[r2SCAN+rVV10] clean copper (111) surface, reaction SiH3(NSi2H6) → SiH3* + NSi2H6*, supercell area of 0.88 nm²: dTS(Si–N) of the bond cleaved in the reaction = 2.51 angstrom, lower limit on the imaginary-mode wavenumber at the TS = 244 cm⁻¹
[LAK on r2SCAN geometries] amorphous In-Ga-Zn-O (In:Ga:Zn = 3:1:2), O atom (bonded to 3 In and 1 Zn; 2.41 Å from the defect) at an O vacancy (charge +2; the missing O was bonded to 2 In and 1 Zn; nearest metals Zn at 2.0 Å, In at 2.3 Å, In at 2.6 Å, Ga at 3.2 Å and Zn at 3.3 Å) (remark: such values missed their lab check; a learned potential made the glass): electric quadrupole coupling constant C_Q of the O-17 nucleus = 2.86 MHz